Simulation summary

We ran r²SCAN+SOC on rhombohedral Bi3Ga7NP3 (R3m) and found that its near-Fermi-level density of states (DOS, window half-width ≈ 0.4 eV) is 0.171 states/eV per atom.
When tetragonal AgAl2AuLa8 (I4/mmm) (shear strain of +4.5% between the [100] and [001] directions) is calculated with AM05, the near-Fermi-level density of states (DOS, window half-width ≈ 0.4 eV) is 1.081 states/eV per atom.
We ran r²SCAN on orthorhombic As3In7N3Sb (Imm2) (-0.8% strain applied along the [001] axis) and found that its near-Fermi-level density of states (DOS, window half-width ≈ 0.4 eV) is 0.123 states/eV per atom, its elastic strain energy is 0.199 meV atom⁻¹ and its σ_uniaxial (tensile > 0) is -0.339 GPa.
We ran rVV10 on TaSe2 (P-6m2) and found that its near-Fermi-level density of states (DOS, window half-width ≈ 0.4 eV) is 0.689 states/eV per atom.
We ran WC on tetragonal AlInScZr (I4/mmm) and found that its near-Fermi-level density of states (DOS, window half-width ≈ 0.4 eV) is 0.814 states/eV per atom.
We ran HSE on tetragonal AuLiPd6Pt4 (I4/mmm) and found that its near-Fermi-level density of states (DOS, window half-width ≈ 0.4 eV) is 0.876 states/eV per atom.
We ran GGA-PBEsol on TiNbB4 (Pmma) (2 + 2 superlattice) and found that its near-Fermi-level density of states (DOS, window half-width ≈ 0.4 eV) is 0.259 states/eV per atom.
We ran WC on trigonal Al10TaW (P312) and found that its near-Fermi-level density of states (DOS, window half-width ≈ 0.4 eV) is 0.394 states/eV per atom.
We ran HISS on tetragonal CrV7 (P-4m2) and found that its near-Fermi-level density of states (DOS, window half-width ≈ 0.4 eV) is 0.572 states/eV per atom, its maximum zone-centre vibrational frequency of the computational cell is 357.2 cm⁻¹ and its alloy formation energy referenced to the Pm-3n phases of chromium and vanadium is -47.17 meV atom⁻¹.
When tetragonal Mn2VZn (P4/mmm) is calculated with GGA-PBEsol (remark: doubtful), the near-Fermi-level density of states (DOS, window half-width ≈ 0.4 eV) is 0.606 states/eV per atom, the spin polarisation near the Fermi level is -42.83 % and the maximum atom-resolved spin moment is 1.882 Bohr magnetons.
We ran GGA-PBEsol on tetragonal ordered Ba0.5Sr0.5In0.75Ga0.25Al (I4mm) and found that its near-Fermi-level density of states (DOS, window half-width ≈ 0.4 eV) is 0.362 states/eV per atom, its modulus of rigidity (Hill average) is 19.39 GPa, its Young's modulus (Voigt–Reuss–Hill average) is 48.71 GPa, its maximum zone-centre vibrational frequency of the computational cell is 247.1 cm⁻¹, its mixing energy relative to BaSrGa2Al2 and BaSrIn2Al2 in the P4mm structure is 7.603 meV atom⁻¹ and its Hill-averaged Poisson ratio is 0.256.
When orthorhombic AgCu3YZn2 (Fmm2) is calculated with r²SCAN+rVV10, the near-Fermi-level density of states (DOS, window half-width ≈ 0.4 eV) is 0.406 states/eV per atom and the mixing energy relative to YCu4Zn2 and YAg4Zn2 in the I4/mmm structure is 23.04 meV atom⁻¹.